Simulation summary

compound	symmetry	system	method	result
Ca4Bi2Te	I-42d, No. 122	neutral vacancy on the Ca sublattice, Ca-rich	r2SCAN+rVV10	energy of formation with atoms fixed at their unrelaxed positions 3.52 eV
BiRhSe	P213	neutral Rh vacancy, Rh-rich	r²SCAN	energy of formation with atoms fixed at their unrelaxed positions 2.53 eV
LaCo2AsN	Cmcm, No. 63	neutral vacancy on the N sublattice, N-rich	r²SCAN	energy of formation with atoms fixed at their unrelaxed positions 2.34 eV; variation of the total magnetic moment 0.6 Bohr magnetons
Ba4In2Te2S5	P4/mbm, No. 127	neutral vacancy on the Te sublattice, Te-rich	r2SCAN+rVV10	energy of formation with atoms fixed at their unrelaxed positions 2.99 eV; variation of the total magnetic moment 0.0 Bohr magnetons
TiW	Fd-3m	neutral Ti vacancy, Ti-rich	r²SCAN	energy of formation with atoms fixed at their unrelaxed positions 2.95 eV; variation of the total magnetic moment -0.6 Bohr magnetons
AcNpN3	R-3c	neutral Np vacancy, Np-rich	r²SCAN	energy of formation with atoms fixed at their unrelaxed positions 14.85 eV; variation of the total magnetic moment 1 Bohr magnetons
DyAgPb	P6_3mc, No. 186	neutral vacancy on the Ag sublattice, Ag-rich	r²SCAN	energy of formation with atoms fixed at their unrelaxed positions 0.78 eV; change in total magnetic moment excluding 4f moments 0.0 Bohr magnetons
ZnAlON	Pmc2_1, No. 26	neutral vacancy on the Zn sublattice, Zn-rich	r²SCAN	energy of formation with atoms fixed at their unrelaxed positions 5.05 eV; variation of the total magnetic moment 2 Bohr magnetons
tetragonal Ba2YCu3O6	P4/mmm, No. 123	neutral vacancy on the Ba sublattice, Ba-rich	r²SCAN	energy of formation with atoms fixed at their unrelaxed positions 7.64 eV; variation of the total magnetic moment 0.0 Bohr magnetons
anti-Ruddlesden–Popper Ba4As2O	I4/mmm, No. 139	neutral vacancy on the Ba sublattice, Ba-rich growth conditions, 4c site at fractional coordinates (0, 0.5, 0)	r2SCAN+rVV10	energy of formation with atoms fixed at their unrelaxed positions 5.02 eV; variation of the total magnetic moment 0.0 Bohr magnetons
Ga4Al5	Cmmm, No. 65	neutral vacancy on the Al sublattice, Al-rich growth conditions, 2c site at fractional coordinates (0.5, 0, 0.5)	r²SCAN	energy of formation with atoms fixed at their unrelaxed positions 0.11 eV
FeNb4S8	P6_3/mmc, No. 194	neutral vacancy on the Fe sublattice, Fe-rich	r²SCAN	energy of formation with atoms fixed at their unrelaxed positions 1.32 eV; variation of the total magnetic moment 2.6 Bohr magnetons